| formula | symmetry | case | method | median free path of the heat carriers [nm] | median vg (heat carriers) [km/s] | median relaxation time τ of the heat carriers [ps] |
|---|---|---|---|---|---|---|
| Si₂Te | Cmcm, No. 63 | 300 K | r2SCAN+rVV10 | 35 | 2.4 | 14 |
| ZnHgS₂ | Cm, No. 8 | 300 K | r²SCAN | 10 | 1.8 | 5.9 |
| Ho₂O₂CN₂ | P3̄m1, No. 164 | 600 K | r²SCAN | 12 | 2.6 | 4.2 |
| 4H-barium ruthenate | P6₃/mmc, No. 194 | 600 K | r²SCAN | 5.7 | 2.2 | 2.8 |